Computed values

Within PBEsol+D3, Al on the Zn site (Al_Zn) (site 1 of 5) in Zn5HgSe6 (P1) (sublattice concentration 1/20) is found to have a calculated widest gap near the Fermi level of 0.693 eV and a calculated gap between filled and empty levels of 0.000 eV.

A neutral S vacancy (next to 3 Ga) in AgGa2S3I (P1) (35-atom cell) was studied in GW (G0W0@r2SCAN), where its calculated widest gap near the Fermi level equals 1.849 eV and its calculated gap between filled and empty levels equals 1.849 eV.

Cd5PbS6 (Pm) was studied in HSE06, where its calculated widest gap near the Fermi level equals 2.143 eV and its calculated gap between filled and empty levels equals 2.143 eV.

Within HSE06, a two-dimensional (2D) nanosheet of Sn4TiSe10 is found to have a calculated widest gap near the Fermi level of 0.774 eV and a calculated gap between filled and empty levels of 0.774 eV.